PBEsol predicts that ZrWMo4N6 in P3m1 (at 4 GPa) has a ΔV/V of -1.104 %.